We ran r2SCAN meta-GGA on cubic perovskite SrSnO<sub>3</sub> and found that its shear modulus G is 102 GPa and its E is 254 GPa.
When rhombohedral KBaBr<sub>3</sub> (R-3) is calculated with r2SCAN meta-GGA, the shear modulus G is 4 GPa and the E is 11 GPa.
We ran r2SCAN meta-GGA on triclinic As<sub>16</sub>S<sub>17</sub> (P1) and found that its shear modulus G is 3 GPa and its E is 8 GPa.
When tetragonal Rb<sub>2</sub>MnF<sub>5</sub> (P4/mmm) is calculated with r2SCAN+U, the shear modulus G is 13 GPa and the E is 34 GPa.
We ran r2SCAN meta-GGA on orthorhombic SrZn<sub>2</sub> (Imma) and found that its shear modulus G is 16 GPa and its E is 42 GPa.
When KAsF6 (R-3) is calculated with r2SCAN meta-GGA, the shear modulus G is 11 GPa and the E is 29 GPa.
We ran r2SCAN+rVV10 on orthorhombic ScSbTe (Pnma) and found that its shear modulus G is 40 GPa and its E is 101 GPa.
When LaPtSb (F-43m) is calculated with r2SCAN meta-GGA, the shear modulus G is 28 GPa and the E is 75 GPa.